Computed values

crystal  space group  system  functional  result
CaSrHf2O6  P4/mmm  at 2.5 GPa  DFT-PBEsol  theoretical band gap 3.75 eV
hexagonal Pb2Ru3La  #191  P = 3 GPa  DFT-PBEsol  lattice parameter a 5.753 Å; c-axis length 4.208 Å; mass per unit volume 11.79 g/cm^3; mean NN distance 2.787 Å; minimum distance from Ru to its nearest neighbors 2.681 Å; longest center-to-vertex distance in the Ru coordination polyhedron 2.877 Å
tetragonal SnHfPb2O6  #123  P = 5 GPa  DFT-PBEsol  cell volume per atom 13.3 Å³ per atom
trigonal Cu2Ru4Ta3Ti3  #164  -  DFT-PBE  cell volume per atom 15.2 Å³ per atom